We ran DFT (PBEsol) on trigonal K$_{3}$NaCr$_{2}$O$_{8}$ [P$\bar{3}$m1, trigonal] (uniaxially strained by +3% along [0001], zero transverse strain) and found that its elastic strain energy is 2.431 meV atom⁻¹ and its uniaxial stress (+ tensile, − compressive) is 1.816 GPa.